Simulation summary

Crystal	Case	Method	Remark	Hf 4f7/2 BE (vs. E_vac of the adsorbate-free surface, one-point calibration to experiment) [eV]
bare monoclinic HfO2(-111)	surface Hf atom (bonded to 6 O, and to P of the adsorbate; 1.1 Å below the adsorbate-free surface's top heavy atom) beside intact adsorbed PH3, coverage 0.76 per nm²	r2SCAN ΔSCF on r2SCAN+rVV10 geometries	its lab check passed, but had no case like this; its calibration, in a metal, may not carry over; less sure for a transition metal in a compound	21.77